Calculated properties

Tl$_{2}$SiS$_{3}$ in #12 | r²SCAN+rVV10 | electron effective mass for density of states calculations 1.5 mₑ | CB effective density of states at room temperature 4.5e+19 per cm³ | CB1–CB2 separation 0.46 eV | m$_{h}$* 0.73 mₑ | hole DOS mass m$_{dh}$ 1.5 mₑ | effective DOS N$_{v}$ (T = 300 K) 4.7e+19 per cm³
Rb$_{2}$NpCl$_{8}$ in #2 | r²SCAN+rVV10 | electron effective mass for density of states calculations 9.7 mₑ | CB effective density of states at room temperature 7.6e+20 per cm³ | E(next same-spin CB) − E(lowest CB) 0.00 eV | opposite-spin CB edge relative to the overall CB minimum 0.46 eV | hole DOS mass m$_{dh}$ 16 mₑ | effective DOS N$_{v}$ (T = 300 K) 1.6e+21 per cm³
NaMgTiCl$_{6}$ in #15 | r²SCAN+U | electron effective mass for density of states calculations 6.2 mₑ | CB effective density of states at room temperature 3.9e+20 per cm³ | E(next same-spin CB) − E(lowest CB) 0.00 eV | opposite-spin CB edge relative to the overall CB minimum 0.65 eV | m$_{h}$* 8.1 mₑ | hole DOS mass m$_{dh}$ 4.3 mₑ
Bi3InSe6 in R3m | r²SCAN+rVV10 | electron effective mass for density of states calculations 0.23 mₑ | CB effective density of states at room temperature 2.7e+18 per cm³ | CB1–CB2 separation 0.22 eV | m$_{h}$* 0.59 mₑ | hole DOS mass m$_{dh}$ 0.59 mₑ | effective DOS N$_{v}$ (T = 300 K) 1.1e+19 per cm³
RbLiNp$_{2}$S$_{4}$ in #63 | r2SCAN meta-GGA | electron effective mass for density of states calculations 1.4 mₑ | CB effective density of states at room temperature 4.3e+19 per cm³ | E(next same-spin CB) − E(lowest CB) 0.40 eV | m$_{h}$* 3.4 mₑ | hole DOS mass m$_{dh}$ 4.5 mₑ | effective DOS N$_{v}$ (T = 300 K) 2.4e+20 per cm³
Ca$_{2}$RuH$_{6}$ in #225 | r2SCAN meta-GGA | electron effective mass for density of states calculations 1.5 mₑ | CB effective density of states at room temperature 4.4e+19 per cm³ | CB1–CB2 separation 1.28 eV | m$_{h}$* 12 mₑ | hole DOS mass m$_{dh}$ 37 mₑ | effective DOS N$_{v}$ (T = 300 K) 5.6e+21 per cm³
ZnSn(SO$_{4}$)$_{2}$ in #148 | r2SCAN meta-GGA | electron effective mass for density of states calculations 1.0 mₑ | CB effective density of states at room temperature 2.7e+19 per cm³ | CB1–CB2 separation 1.00 eV | m$_{h}$* 2.4 mₑ | hole DOS mass m$_{dh}$ 8.3 mₑ | effective DOS N$_{v}$ (T = 300 K) 6e+20 per cm³
NaLiTe in Pnma | r²SCAN+rVV10 | electron effective mass for density of states calculations 0.24 mₑ | CB effective density of states at room temperature 2.9e+18 per cm³ | CB1–CB2 separation 0.59 eV | m$_{h}$* 0.85 mₑ | hole DOS mass m$_{dh}$ 1.3 mₑ | effective DOS N$_{v}$ (T = 300 K) 3.7e+19 per cm³
Ag2ZnF8 in P21/c | r2SCAN meta-GGA | electron effective mass for density of states calculations 4.1 mₑ | CB effective density of states at room temperature 2.1e+20 per cm³ | CB1–CB2 separation 0.00 eV | m$_{h}$* 4.7 mₑ | hole DOS mass m$_{dh}$ 10 mₑ | effective DOS N$_{v}$ (T = 300 K) 7.9e+20 per cm³
CsMnBi in #129 | r²SCAN+rVV10 | electron effective mass for density of states calculations 0.53 mₑ | CB effective density of states at room temperature 9.8e+18 per cm³ | E(next same-spin CB) − E(lowest CB) 0.00 eV | m$_{h}$* 0.74 mₑ | hole DOS mass m$_{dh}$ 2.2 mₑ | effective DOS N$_{v}$ (T = 300 K) 7.9e+19 per cm³
CsOsC$_{3}$O$_{3}$Cl$_{3}$ in #14 | r2SCAN meta-GGA | electron effective mass for density of states calculations 11 mₑ | CB effective density of states at room temperature 9.7e+20 per cm³ | CB1–CB2 separation 0.00 eV | m$_{h}$* 26 mₑ | hole DOS mass m$_{dh}$ 18 mₑ | effective DOS N$_{v}$ (T = 300 K) 1.9e+21 per cm³
lanthanum disilicate (La$_{2}$Si$_{2}$O$_{7}$) in #14 | r2SCAN meta-GGA | electron effective mass for density of states calculations 0.71 mₑ | CB effective density of states at room temperature 1.5e+19 per cm³ | CB1–CB2 separation 0.26 eV | m$_{h}$* 3.6 mₑ | hole DOS mass m$_{dh}$ 3.2 mₑ | effective DOS N$_{v}$ (T = 300 K) 1.5e+20 per cm³
Na$_{2}$Pb$_{3}$Te$_{4}$ in #12 | r²SCAN+rVV10 | electron effective mass for density of states calculations 1.3 mₑ | CB effective density of states at room temperature 3.6e+19 per cm³ | CB1–CB2 separation 0.58 eV | m$_{h}$* 0.48 mₑ | hole DOS mass m$_{dh}$ 1.2 mₑ | effective DOS N$_{v}$ (T = 300 K) 3.3e+19 per cm³
strontium thiogallate (SrGa$_{2}$S$_{4}$) in #97 | r2SCAN meta-GGA | electron effective mass for density of states calculations 0.45 mₑ | CB effective density of states at room temperature 7.5e+18 per cm³ | CB1–CB2 separation 1.74 eV | m$_{h}$* 0.97 mₑ | hole DOS mass m$_{dh}$ 3.4 mₑ | effective DOS N$_{v}$ (T = 300 K) 1.6e+20 per cm³
KInPaCl$_{6}$ in #163 | r²SCAN+rVV10 | electron effective mass for density of states calculations 15 mₑ | CB effective density of states at room temperature 1.5e+21 per cm³ | E(next same-spin CB) − E(lowest CB) 0.00 eV | opposite-spin CB edge relative to the overall CB minimum 0.34 eV | hole DOS mass m$_{dh}$ 21 mₑ | effective DOS N$_{v}$ (T = 300 K) 2.4e+21 per cm³
Pb$_{2}$TcF$_{8}$ in #12 | r2SCAN meta-GGA | electron effective mass for density of states calculations 18 mₑ | CB effective density of states at room temperature 1.9e+21 per cm³ | E(next same-spin CB) − E(lowest CB) 0.15 eV | m$_{h}$* 38 mₑ | hole DOS mass m$_{dh}$ 16 mₑ | effective DOS N$_{v}$ (T = 300 K) 1.6e+21 per cm³
K2AgInF6 in R-3 | r2SCAN meta-GGA | electron effective mass for density of states calculations 0.52 mₑ | CB effective density of states at room temperature 9.5e+18 per cm³ | CB1–CB2 separation 4.22 eV | m$_{h}$* 3.9 mₑ | hole DOS mass m$_{dh}$ 15 mₑ | effective DOS N$_{v}$ (T = 300 K) 1.4e+21 per cm³
Na₃CeI₆ in #5 | r²SCAN+U | electron effective mass for density of states calculations 28 mₑ | CB effective density of states at room temperature 3.7e+21 per cm³ | E(next same-spin CB) − E(lowest CB) 0.00 eV | opposite-spin CB edge relative to the overall CB minimum 0.88 eV | hole DOS mass m$_{dh}$ 21 mₑ | effective DOS N$_{v}$ (T = 300 K) 2.4e+21 per cm³
FeZrSbO$_{6}$ in #149 | r²SCAN+U | electron effective mass for density of states calculations 5.4 mₑ | CB effective density of states at room temperature 3.1e+20 per cm³ | E(next same-spin CB) − E(lowest CB) 0.23 eV | m$_{h}$* 3.8 mₑ | hole DOS mass m$_{dh}$ 5.0 mₑ | effective DOS N$_{v}$ (T = 300 K) 2.8e+20 per cm³
FrSiH3 in Pnma | r2SCAN meta-GGA | electron effective mass for density of states calculations 0.91 mₑ | CB effective density of states at room temperature 2.2e+19 per cm³ | CB1–CB2 separation 0.00 eV | m$_{h}$* 1.1 mₑ | hole DOS mass m$_{dh}$ 1.0 mₑ | effective DOS N$_{v}$ (T = 300 K) 2.6e+19 per cm³
magnesium niobate (MgNb$_{2}$O$_{6}$) in #136 | r2SCAN meta-GGA | electron effective mass for density of states calculations 4.6 mₑ | CB effective density of states at room temperature 2.5e+20 per cm³ | CB1–CB2 separation 0.54 eV | m$_{h}$* 2.0 mₑ | hole DOS mass m$_{dh}$ 2.0 mₑ | effective DOS N$_{v}$ (T = 300 K) 7e+19 per cm³
CsDyGeBr6 in P312 | r²SCAN+rVV10 | electron effective mass for density of states calculations 2.4 mₑ | CB effective density of states at room temperature 9.5e+19 per cm³ | CB1–CB2 separation 0.24 eV | m$_{h}$* 20 mₑ | hole DOS mass m$_{dh}$ 16 mₑ | effective DOS N$_{v}$ (T = 300 K) 1.6e+21 per cm³
Tl₃UF₈ in #139 | r²SCAN+U | electron effective mass for density of states calculations 21 mₑ | CB effective density of states at room temperature 2.4e+21 per cm³ | E(next same-spin CB) − E(lowest CB) 0.00 eV | opposite-spin CB edge relative to the overall CB minimum 0.74 eV | m$_{h}$* 4.0 mₑ | hole DOS mass m$_{dh}$ 4.2 mₑ
CsTiI$_{2}$Cl in #63 | r²SCAN+U+rVV10 | electron effective mass for density of states calculations 12 mₑ | CB effective density of states at room temperature 9.9e+20 per cm³ | E(next same-spin CB) − E(lowest CB) 0.00 eV | m$_{h}$* 4.2 mₑ | hole DOS mass m$_{dh}$ 6.2 mₑ | effective DOS N$_{v}$ (T = 300 K) 3.9e+20 per cm³